Simulation summary

r2SCAN+rVV10 run on Cu (111), bare, RuO4 adsorbed on a full inhibitor layer of isopropanol (bound by iPrOH → C3H7O* + ½ H2; 3.4 per nm²), 1.48 nm² cell (remark: not checked against measurements; the inhibitors move aside, over an unknown barrier) finished: molecular adsorption energy (negative if bound) = -3.60 eV
optB88-vdW//r2SCAN+rVV10 run on bare W(110), Mo(CO)6 adsorbed on a full inhibitor layer of (dimethylamino)dimethyl(octyl)silane (bound by SiMe2(nOct)(NMe2) → SiC11H26N* + CH3*; 1.3 per nm²), less one molecule per cell,, 1.48 nm² cell (remark: not checked against measurements) finished: molecular adsorption energy (negative if bound) = -0.72 eV
rev-vdW-DF2//r2SCAN+rVV10 run on Ge(100)-(2×1) with two H per dimer, one on each dimer atom, HfCl4 adsorbed, 1.28 nm² cell (remark: not checked against measurements) finished: molecular adsorption energy (negative if bound) = -0.46 eV
RPBE//r2SCAN+rVV10 run on bare Ru(0001), tris(acetylacetonato)ruthenium adsorbed, 1.57 nm² cell (remark: not checked against measurements; crowded by its periodic images; the adsorbed molecule has a nearly broken bond) finished: molecular adsorption energy (negative if bound) = 0.67 eV
optB88-vdW//r2SCAN+rVV10 run on Cu2O(100) with 5.6 bridging OH per nm² (a model of copper's native oxide), carrying the product of O-H* + Mo(NtBu)2(NMe2)2 → O-Mo(NtBu)2(NMe2)* + HNMe2, H2 adsorbed, 1.43 nm² cell (remark: not checked against measurements) finished: molecular adsorption energy (negative if bound) = -0.12 eV
ωB97M-V//r2SCAN+rVV10 run on (2×1)-reconstructed Si₀.₅Ge₀.₅(100) with each dimer atom capped by one H, SiH3Cl adsorbed, 1.22 nm² cell (remark: not checked against measurements; one random arrangement of the alloy) finished: molecular adsorption energy (negative if bound) = -0.35 eV
optB88-vdW//r2SCAN+rVV10 run on hydroxylated monoclinic HfO2(-111), with 2.3 terminal OH and 2.3 bridging OH per nm², HfCl4 adsorbed on a full inhibitor layer of butanethiol (bound by BuSH + OH* → C4H9S* + H2O; 3.8 per nm²), 1.31 nm² cell (remark: not checked against measurements; it binds more strongly between the inhibitors) finished: molecular adsorption energy (negative if bound) = -1.08 eV
rev-vdW-DF2//r2SCAN+rVV10 run on Pt (111), bare, HfCl4 adsorbed on a full inhibitor layer of pyridine (bound by pyridine → C5H4N* + ½ H2; 4.2 per nm²), 1.67 nm² cell (remark: not checked against measurements) finished: molecular adsorption energy (negative if bound) = -0.41 eV